{"compound": "Ge–Te bond cleavage in GeH2(OH)-TeGeH3 (a cluster model of GeTe) by HBr in aqueous solution", "system": "3 further explicit waters, etchant at 1 mol/L, its parts already together, direct path with no adduct", "method": "ωB97M-V/SMD//B3LYP-D4", "remark": "this method missed its lab check; the vibrations don't confirm a saddle", "Gibbs energy barrier at 25 °C (largest rise from the reactants or any minimum reached first) [kJ/mol]": 62.2, "log10 of the Eyring rate per bond in s⁻¹ (25 °C, 1 mol/L of preassociated etchant)": 1.9}
{"compound": "α-quartz SiO2", "system": "interstitial N atom", "method": "DFT-HSE06", "remark": "a lower state may be missing; a further charge may be stable; the carriers may be the host's own; a charge may not be stable; this method missed its lab check", "highest stable charge [e]": 3}
{"compound": "substrate-free 1L 2H-WTe2 with one Au adatom", "method": "dielectric-dependent range-separated hybrid r2SCAN", "remark": "a further charge may be stable", "most stable charge with Fermi level in mid gap [e]": 0.00, "highest stable charge [e]": 1, "lowest stable charge [e]": -1}
{"compound": "underdense amorphous InGaZnO4 of density 5.53 g/cm³", "system": "O atom (bonded to 1 In and 2 Ga; 2.93 Å from the defect) at an O vacancy holding two H (charge 0; as two H on metals; the missing O was bonded to 2 In and 1 Zn; nearest metals In at 2.0 Å, Zn at 2.1 Å, In at 2.1 Å, Zn at 3.6 Å and Zn at 3.6 Å)", "method": "HSE06 on r2SCAN geometries", "remark": "such values missed their lab check; a learned potential made the glass", "quadrupole coupling C_Q of ¹⁷O [MHz]": 5.85}
{"compound": "cubic Ir", "space_group": "Fm-3m", "system": "substitutional Te solute on the Ir site at a coherent (111) twin boundary", "method": "RPBE on r2SCAN geometries", "remark": "not checked against measurements", "segregation energy (on the site nearest the fault plane, negative if bound) [eV]": -0.122, "segregation energy (on the lowest site near the fault, negative if bound) [eV]": -0.112}
{"compound": "orthorhombic Hf0.5Zr0.5O2(100)/amorphous SiO2 stack", "system": "Zr atom (bonded to 6 O at 2.00 to 2.73 Å; 1.8 Å from the defect's centre; 1.3 Å into the orthorhombic Hf0.5Zr0.5O2 from the interface) at an O vacancy (charge 0; 0.4 Å into the orthorhombic Hf0.5Zr0.5O2 from the interface) in a stack", "method": "PBEsol ΔSCF on HSE06 geometries", "remark": "atoms' shifts narrowly missed their lab check; one small model of the interface; the alloy is an ordered stand-in", "core-level Zr 3d binding-energy shift (relative to the mean line inside the orthorhombic Hf0.5Zr0.5O2 without the defect) [eV]": -1.45, "initial-state part of the Zr 3d shift (relative to the mean line inside the orthorhombic Hf0.5Zr0.5O2 without the defect) [eV]": -0.98, "final-state (screening) part of the Zr 3d shift (relative to the mean line inside the orthorhombic Hf0.5Zr0.5O2 without the defect) [eV]": -0.47}
{"compound": "aqueous-phase [Ag(C2H4NO2)(H2O)2]", "system": "T-shaped, singlet, ligand bound by 1 amine N; ligand, in any protonation state: glycinate", "method": "ωB97M-V/SMD//B3LYP-D4 with 12 explicit outer waters", "total intrinsic atomic orbital charge on the outer waters [e]": -0.11}
{"compound": "gas-phase reaction Pt(iPrCp)2 → Pt(iPrCp) + iPrCp", "method": "ωB97M-V//PBE0-D3(BJ)", "remark": "not checked against measurements", "bond dissociation enthalpy at 298 K [kJ/mol]": 343.1, "Gibbs energy of reaction at 298 K and 1 bar [kJ/mol]": 273, "Gibbs energy of reaction at 500 K and 1 bar [kJ/mol]": 224, "Gibbs energy of reaction at 700 K and 1 bar [kJ/mol]": 176}
{"compound": "bare ruthenium(0001)", "system": "HfCl4 adsorbed on a full inhibitor layer of butylphosphonic acid (bound by BuPO3H2 → PC4H10O3* + ½ H2; 5.7 per nm²), less one molecule per cell,, 1.57 nm² cell, gas at 10 Pa", "method": "transition-state theory on r2SCAN+rVV10", "remark": "not checked against measurements; the reference layer relaxed to a lower form; with estimated vibrations", "log10 of the equilibrium fractional coverage by the intact molecule, ignoring reactions (250 °C)": -10.2}
{"compound": "aqueous cleavage of the Si-O bond of Si(OH)2-O in the ring Si(OH)2O(Si(OH)2O) (a cluster model of strained SiO2) by H3PO4", "system": "3 further explicit waters, etchant at 1 mol/L, an alternative to the lowest path found, associative path", "method": "PBE0-D3(BJ)/SMD//B3LYP-D4", "remark": "this method missed its lab check; a structure keeps a stray imaginary mode", "Gibbs energy barrier at 25 °C (largest rise from the reactants or any minimum reached first) [kJ/mol]": 18.7}
{"compound": "amorphous In-Ga-Zn-O (In:Ga:Zn = 4:2:3)", "system": "In atom (neighbours O at 2.03, 2.14, 2.14 and 2.23 Å; H at 1.86 Å; nearest metal Ga at 3.12 Å; 1.86 Å from the defect) at an O vacancy holding one H (charge +1; as H on metal; the missing O was bonded to 3 In; nearest metals In at 2.0 Å, In at 2.2 Å, In at 2.2 Å, Ga at 3.0 Å and Zn at 3.1 Å)", "method": "HSE06 on r2SCAN geometries", "remark": "such values missed their lab check, which had only other elements; a learned potential made the glass", "quadrupole coupling C_Q of ¹¹⁵In [MHz]": 257, "field-gradient asymmetry η": 0.62}
{"compound": "amorphous In-Ga-Zn oxide (In:Ga:Zn = 10:1:1)", "system": "O atom (bonded to 2 In, 1 Ga and 1 Zn at 1.83 to 2.22 Å), defect-free, quenched sample 2", "method": "DFT-r2SCAN", "remark": "such values missed their lab check; a learned potential made the glass; the sign means little, as η is near 1", "quadrupole coupling C_Q of ¹⁷O [MHz]": 2.05, "field-gradient asymmetry η": 0.99}